{"compound": "RuB2 (110) (Pmmn)/Mg2NF (101) (I4_1/amd) interface", "method": "r2SCAN+rVV10", "remark": "this method failed a lab check: work of separation", "work per unit area to separate the interface into two free surfaces [J/m^2]": 1.34}
{"compound": "Co2B (101) (I4/mcm)/CdS (110) (F-43m) interface", "method": "r2SCAN+rVV10", "remark": "this method failed a lab check: work of separation", "work per unit area to separate the interface into two free surfaces [J/m^2]": 1.48}
{"compound": "NbAs2 (20-1) (C2/m)/TaAs2 (10-1) (C2/m) interface, coincidence cell 4", "method": "r2SCAN+rVV10", "work per unit area to separate the interface into two free surfaces [J/m^2]": 1.34, "minimum distance across the interface d_min [Å]": 2.42, "contact potential difference (CPD) [eV]": -0.0141}
{"compound": "BaAgSb (10-10) (P6_3/mmc)/ZnSb2O6 (100) (P4_2/mnm) interface", "method": "r2SCAN+rVV10", "work per unit area to separate the interface into two free surfaces [J/m^2]": 1.38, "minimum distance across the interface d_min [Å]": 2.58, "dipole potential step across the interface [eV]": -2.47}
{"compound": "ScAlO3 (001) (Pnma)/CuGaS2 (110) (I-42d) interface", "method": "r2SCAN+rVV10", "work per unit area to separate the interface into two free surfaces [J/m^2]": 1.36, "minimum distance across the interface d_min [Å]": 1.87, "dipole potential step across the interface [eV]": -0.681}
{"compound": "Fm-3m Pd(111) on P-6m2 InSe(0001)", "method": "r2SCAN+rVV10", "remark": "this method failed a lab check: work of separation", "work per unit area to separate the interface into two free surfaces [J/m^2]": 1.10}
{"compound": "TiS3 (10-1) (P2_1/m)/Si (110) (Fd-3m) interface, coincidence cell 4", "method": "r2SCAN+rVV10", "work per unit area to separate the interface into two free surfaces [J/m^2]": 1.71, "minimum distance across the interface d_min [Å]": 2.10, "dipole potential step across the interface [eV]": 0.433}
{"compound": "WSe2 (0001) (P6_3/mmc)/Li2O (111) (Fm-3m) interface", "method": "r2SCAN+rVV10", "work per unit area to separate the interface into two free surfaces [J/m^2]": 0.361, "minimum distance across the interface d_min [Å]": 3.11, "dipole potential step across the interface [eV]": 0.534}
{"compound": "Cmce Ga(100) on Cmcm BaPd(010)", "method": "r2SCAN+rVV10", "work per unit area to separate the interface into two free surfaces [J/m^2]": 1.24, "minimum distance across the interface d_min [Å]": 2.52, "contact potential difference (CPD) [eV]": 2.29}
{"compound": "SrS2 (112) (I4/mcm)/GaAs (100) (F-43m) interface", "method": "r2SCAN+rVV10", "work per unit area to separate the interface into two free surfaces [J/m^2]": 0.905, "minimum distance across the interface d_min [Å]": 2.30, "dipole potential step across the interface [eV]": -1.32}
{"compound": "Ti2O3 (0001) (R-3c)/ZnTe (111)A (F-43m) interface, coincidence cell 2", "method": "r2SCAN+rVV10", "remark": "this method failed a lab check: work of separation", "work per unit area to separate the interface into two free surfaces [J/m^2]": 1.04}
{"compound": "BaSrTi2O6 (110) (I4mm) [perovskite (100)]/BaSnO3 (100) (Pm-3m) interface", "method": "r2SCAN+rVV10", "work per unit area to separate the interface into two free surfaces [J/m^2]": 2.87, "minimum distance across the interface d_min [Å]": 2.04, "dipole potential step across the interface [eV]": -2.06}
{"compound": "TcP3 (100) (Pnma)/MgSiAs2 (100) (I-42d) interface", "method": "r2SCAN+rVV10", "work per unit area to separate the interface into two free surfaces [J/m^2]": 1.53, "minimum distance across the interface d_min [Å]": 2.25, "dipole potential step across the interface [eV]": 0.121}
{"compound": "LiPb (10-11) (R-3m)/NbIr3 (100) (Pm-3m) interface", "method": "r2SCAN+rVV10", "work per unit area to separate the interface into two free surfaces [J/m^2]": 3.25, "minimum distance across the interface d_min [Å]": 2.73, "contact potential difference (CPD) [eV]": -0.966}
{"compound": "BeSe (110) (F-43m)/MoTe2 (0001) (P6_3/mmc) interface, coincidence cell 2", "method": "r2SCAN+rVV10", "work per unit area to separate the interface into two free surfaces [J/m^2]": 0.227, "minimum distance across the interface d_min [Å]": 3.65, "dipole potential step across the interface [eV]": -0.0510}
{"compound": "VNi3 (101) (I4/mmm)/ZnO (10-10) (P6_3mc) interface", "method": "r2SCAN+rVV10", "remark": "this method failed a lab check: work of separation", "work per unit area to separate the interface into two free surfaces [J/m^2]": 3.03}